DFT results

r2SCAN+rVV10 run on In3SbSe3 (P3m1), (10-16) surface (remark: may be polar) finished: surface energy γ = 0.64 J/m^2
DFT (r2SCAN) run on tetragonal AgZn2AlSe4 (I-42m, tetragonal) finished: bulk elastic modulus = 63 GPa
r2SCAN+rVV10 run on monoclinic ZnIn2(P2S6)2 (P2/c, monoclinic) finished: E_f = -0.50 eV/atom
r2SCAN+rVV10 run on monoclinic Zn2InGa2As3Te2 (C2, monoclinic) finished: E_f = -0.42 eV/atom
DFT (r2SCAN) run on tetragonal Ta2CoIr3 (I4_1md, tetragonal) finished: V/N = 14.7 A^3/atom
DFT (r2SCAN) run on tetragonal Ba2SrO(O2)2 (I4/mmm, tetragonal) finished: modulus of rigidity (G) = 43 GPa, Young modulus = 110 GPa
the study of a defect in HSE06 (with r2SCAN's lattice and size correction) run on monoclinic Ac2Mo3O12 (C2/c, monoclinic), Tc(Mo) center finished: dopant donor ionisation energy from the conduction-band edge calculated with HSE06 = 2.26 eV, E_A − E_VBM of the defect (HSE06) = 4.07 eV, depth of the deepest CTL from the closest band edge (HSE06 hybrid functional) = 2.26 eV
DFT (r2SCAN) run on tetragonal Sr2NdCu2O7 (I4/mmm, tetragonal) (remark: 4f moments left out) finished: highest magnetic moment on any atom = 0.33 μ_B, saturation magnetization = 0.00 T, modulus of the electron spin polarization P(E_F) = 0.00 %, energy of the lowest non-ferromagnetic order relative to the ferromagnetic state = -15.5 meV per magnetic atom